DFT results

| Compound | System | Functional | Remark | Gallium 2p3/2 core-electron binding energy shift (ΔCEBE) from the same level in the substrate [eV] |
|---|---|---|---|---|
| amorphous InGaZnO4 bearing 6.9 OH groups per square nanometer | surface Ga atom (bonded to 5 O; 4.4 Å below the adsorbate-free surface's top heavy atom) beside intact adsorbed Pt(MeCp)Me3, coverage 0.86 per nm² | PBEsol ΔSCF on r²SCAN+rVV10 geometries | its lab check passed, but had no case like this; one small patch, and a learned potential made the glass; the surface is metastable, as it has a lower form; partly dissociated, with a bond stretched by over 18%; a bond of the surface opens | 0.29 |